Simulation summary

We ran DFT-PBE on Cu₃Co (space group Pm3̄m) and found that its density is 8.774 g cm⁻³, its mean nearest-neighbour (NN) spacing is 2.556 Å, its lattice constant a is 3.615 Å, its avg. distance from Co to its 12 NNs is 2.556 Å and its avg. distance from Cu to its 12 NNs is 2.556 Å.